First-principles data

| formula | theory | mean interband contribution to Im ε between 800 and 2500 nm | volume-normalized absorption cross-section of a small spherical particle in water, averaged over λ = 700–1350 nm [μm² per μm³] | volume-normalized absorption cross-section of a small spherical particle in water, averaged over λ = 400–700 nm [μm² per μm³] |
|---|---|---|---|---|
| double perovskite LiBa2OsO6 | r2SCAN | 0.2 | 0.2 | 8.0 |